{"formula": "hexagonal CaPt3B", "sg": "P-6m2, #187", "xc": "HSE06", "remark": "doubtful: it includes the strain energy of another functional's geometry", "formation energy [eV/atom]": -0.83}
{"formula": "monoclinic ScGaAl2N4", "sg": "P2/m, #10", "xc": "PBEsol", "formation energy [eV/atom]": -1.23}